formula, functional, M-CO stretch of top-site CO [1/cm]
platinum on rhodium (111) at 100 °C under an applied strain of +2%, RPBE harmonic vibrations, 462